According to GGA-PBEsol, Ga7N3As4 (R3m) (at 16 gigapascals) has an average DOS within approximately ±0.4 eV of the Fermi level of 0.115 states/eV per atom.
When Ba2YFe3O8 (P4/mmm) is measured, the ordered moment is 3.8 μB (for Fe, 10 K, neutron diffraction). According to r2SCAN meta-GGA, Ba2YFe3O8 (P4/mmm) has an average DOS within approximately ±0.4 eV of the Fermi level of 0.190 states/eV per atom, a spin polarisation in the vicinity of the Fermi level of -57.83 % and a maximum spin magnetic moment on a single atom of 4.040 μB.
According to r2SCAN meta-GGA, Fe2Co3Al (P-3m1) has an average DOS within approximately ±0.4 eV of the Fermi level of 0.227 states/eV per atom, a spin polarisation in the vicinity of the Fermi level of 35.18 % and a maximum spin magnetic moment on a single atom of 2.978 μB.
According to HSE06 hybrid DFT, Ta3In2Te6 (R32) has an average DOS within approximately ±0.4 eV of the Fermi level of 0.342 states/eV per atom.
According to GGA-PBEsol, Pd3Fe7 (C2/m) (spins ferromagnetic) has an average DOS within approximately ±0.4 eV of the Fermi level of 1.023 states/eV per atom, a spin polarisation in the vicinity of the Fermi level of -48.31 % and a maximum spin magnetic moment on a single atom of 2.749 μB.
According to r2SCAN+SOC, Hf2ZrTaW4Si4 (Amm2) has an average DOS within approximately ±0.4 eV of the Fermi level of 0.588 states/eV per atom.
At the WC level, CoNi3Si4 (Pmc2_1) shows an average DOS within approximately ±0.4 eV of the Fermi level of 0.286 states/eV per atom.
At the r2SCAN meta-GGA level, Sc2MnAgC (P4/mmm) (+2.25% shear, axes [001] and [110]) shows an average DOS within approximately ±0.4 eV of the Fermi level of 0.477 states/eV per atom, a maximum spin magnetic moment on a single atom of 3.366 μB, a strain energy of 1.611 meV per atom and a shear stress component of 1.402 GPa.
At the GGA-PBEsol level, BiNi8CuSn2 (P3m1) shows an average DOS within approximately ±0.4 eV of the Fermi level of 0.760 states/eV per atom.
At the r2SCAN+rVV10 level, Mg2Pt9Ni (P4/mmm) shows an average DOS within approximately ±0.4 eV of the Fermi level of 0.916 states/eV per atom.
According to GGA-PBEsol, Mn16SnGe (C2/m) (+1.2% uniaxial strain along [010]) (remark: doubtful: the average over energy may be far from the value at the Fermi level itself, and can even change the other way) has an average DOS within approximately ±0.4 eV of the Fermi level of 1.208 states/eV per atom.
At the GGA-PBEsol level, CsVSe2 (C2/c) (FM state) shows an average DOS within approximately ±0.4 eV of the Fermi level of 0.591 states/eV per atom, a spin polarisation in the vicinity of the Fermi level of -11.50 % and a maximum spin magnetic moment on a single atom of 0.406 μB.
At the GGA-PBEsol level, W3MoN4 (Fmm2) shows an average DOS within approximately ±0.4 eV of the Fermi level of 0.513 states/eV per atom.
At the rev-vdW-DF2 level, Ge2Sb2Se5 (P-3m1) (P-3m1 order with 14% unlike pairs) shows an average DOS within approximately ±0.4 eV of the Fermi level of 0.209 states/eV per atom and an energy per atom referenced to the P-3m1-ordered phase with 29% unlike pairs of 22.89 meV per atom.
According to r2SCAN meta-GGA, Ru3Pd3Al5Sn (Cmm2) has an average DOS within approximately ±0.4 eV of the Fermi level of 0.227 states/eV per atom.
At the mBEEF level, TiRuSi (Pnma) (+1% axial strain in the [010] direction) (remark: doubtful: the average over energy may be far from the value at the Fermi level itself, and can even change the other way) shows an average DOS within approximately ±0.4 eV of the Fermi level of 0.426 states/eV per atom.
At the GGA-PBEsol level, Hf4CoNi3Ge4 (I-42m) (under biaxial strain of +1% in the (001) plane) shows an average DOS within approximately ±0.4 eV of the Fermi level of 0.643 states/eV per atom, a strain energy of 2.380 meV per atom and an average of the two in-plane principal stresses (tension taken as positive) of 2.624 GPa.
According to r2SCAN+rVV10, Zr2Pt2Te3Se5 (Pm) has an average DOS within approximately ±0.4 eV of the Fermi level of 0.184 states/eV per atom.
At the r2SCAN meta-GGA level, TiTa2SnSe8 (P2/m) shows an average DOS within approximately ±0.4 eV of the Fermi level of 0.372 states/eV per atom.
At the DFT-LDA level, Ni8B3C (P422) (under biaxial strain of +2.4% in the (110) plane) shows an average DOS within approximately ±0.4 eV of the Fermi level of 0.629 states/eV per atom.
According to optB88-vdW, MgIn2ZnSn2 (Ibam) has an average DOS within approximately ±0.4 eV of the Fermi level of 0.384 states/eV per atom.
At the mTASK level, Sn2CuO3 (Pmmn) shows an average DOS within approximately ±0.4 eV of the Fermi level of 0.342 states/eV per atom.
At the rev-vdW-DF2 level, Ti2NbMoS8 (Pmm2) (under uniaxial strain of +2% in the [100] direction, other dimensions fixed) shows an average DOS within approximately ±0.4 eV of the Fermi level of 0.516 states/eV per atom, a strain energy of 3.374 meV per atom and a uniaxial stress σ (positive in tension) of 3.253 GPa.
According to r2SCAN meta-GGA, Pt5Cu2Al7 (Cmmm) (on the lattice of Ni5Cu2Al7) has an average DOS within approximately ±0.4 eV of the Fermi level of 0.226 states/eV per atom.
At the r2SCAN meta-GGA level, LiNbIrAl (P4/nmm) shows an average DOS within approximately ±0.4 eV of the Fermi level of 0.363 states/eV per atom and a configurational energy (F-43m ordering taken as zero) of 228.2 meV per atom.
At the BLYP level, FePtBi6 (C2/m) shows an average DOS within approximately ±0.4 eV of the Fermi level of 0.567 states/eV per atom.
At the r2SCAN meta-GGA level, Ti4GeN2 (Cmcm) (-1.5% axial strain in the [100] direction) shows an average DOS within approximately ±0.4 eV of the Fermi level of 0.491 states/eV per atom, a strain energy of 2.216 meV per atom and a uniaxial stress σ (positive in tension) of -3.604 GPa.
At the HSE06 hybrid DFT level, CrFeB4 (P6/mmm) (remark: doubtful: it relaxed to a cell whose proportions differ from the given one's by over 8%) shows an average DOS within approximately ±0.4 eV of the Fermi level of 0.194 states/eV per atom, a spin polarisation in the vicinity of the Fermi level of -5.57 % and a maximum spin magnetic moment on a single atom of 3.455 μB.
According to r2SCAN+D3(BJ), Ta3MoSe8 (Imm2) (+0.5% axial strain in the [100] direction) has an average DOS within approximately ±0.4 eV of the Fermi level of 0.558 states/eV per atom, a strain energy of 0.236 meV per atom and a uniaxial stress σ (positive in tension) of 0.753 GPa.
According to r2SCAN-L, Ta2IrAl3 (P63/mmc) has an average DOS within approximately ±0.4 eV of the Fermi level of 0.526 states/eV per atom.
At the GGA-PBEsol level, TaW3Mo4Ru4Pt4 (Immm) shows an average DOS within approximately ±0.4 eV of the Fermi level of 0.632 states/eV per atom.
At the DFT-LDA level, Nb2WSi3C6 (P3m1) shows an average DOS within approximately ±0.4 eV of the Fermi level of 0.295 states/eV per atom.